Computed values

Crystal, Symmetry, Method, Result
TlBrCl4, "C2/c, no. 15", r2SCAN+rVV10, electron mass parallel to the b-axis 1.2 mₑ; out-of-plane (⊥ ab) electron effective mass m* 1.2 mₑ; me*[100] 1.9 mₑ
Li2VPN4, "I-4, no. 82", DFT (r2SCAN), in-plane electron effective mass m*ab 1.4 mₑ; electron effective mass along the c axis 1.1 mₑ
SrAgF6, "P-1, no. 2", DFT (r2SCAN), effective mass mn* for electrons 2° away from [10−1] 1.7 mₑ; electron effective mass me* (19° off the b-axis) 10 mₑ
Cs2Hg3Br8, C2/m, r2SCAN+rVV10, effective mass mn* for electrons 30° away from [101] 0.56 mₑ; electron mass parallel to the b-axis 0.64 mₑ; effective mass mn* for electrons 21° away from [10−1] 0.72 mₑ
Sr2MnTiO6, "P4/mmm, no. 123", r2SCAN+U, in-plane electron effective mass m*ab 1.6 mₑ; electron effective mass along the c axis 0.23 mₑ
inverse spinel nickel cobalt oxide, "Imma, no. 74", r2SCAN+U, me*[100] 2.4 mₑ; electron mass parallel to the b-axis 2.5 mₑ; electron effective mass along the c axis 2.6 mₑ
Sr5V3O13, "P63/m, no. 176", DFT (r2SCAN), electron effective mass along the c axis 7.1 mₑ
C15H18O7, "P21, no. 4", r2SCAN+rVV10, electron mass parallel to the b-axis 9.1 mₑ
C18H20MnN4O6S2, P-1, r2SCAN+rVV10, me* at 14° from the ab-plane normal 2.8 mₑ; electron effective mass me* (6° off the b-axis) 5.2 mₑ; electron mass in a direction 5° away from the perpendicular to the b–c plane 20 mₑ
ordered Na0.75Li0.25TlBr2, "R-3m, no. 166", r2SCAN+rVV10, in-plane electron effective mass m*ab 0.58 mₑ; electron effective mass along the c axis 0.44 mₑ
NaMg(SO4)F·2H2O, P21/m, DFT (r2SCAN), electron effective mass in a direction tilted 20 degrees from the c axis 0.52 mₑ; electron mass in a direction 20° away from the perpendicular to the b–c plane 0.53 mₑ; electron mass parallel to the b-axis 0.54 mₑ
CaCrO(AsO4), "P212121, no. 19", r2SCAN+U, electron effective mass along the c axis 2.5 mₑ; electron mass parallel to the b-axis 2.7 mₑ; me*[100] 9.3 mₑ
CaCrTeO6, "P-31c, no. 163", DFT (r2SCAN), in-plane electron effective mass m*ab 33 mₑ
CsSeO3F, "P21/c, no. 14", DFT (r2SCAN), electron effective mass me* at 7° from a 0.69 mₑ; electron effective mass perpendicular to that direction 0.77 mₑ
Ca8Fe5Al3O20, P1, r2SCAN+U, me* at 15° from the ab-plane normal 47 mₑ
PmSmO2Cl2, "P4mm, no. 99", DFT (r2SCAN), in-plane electron effective mass m*ab 0.46 mₑ; electron effective mass along the c axis 0.70 mₑ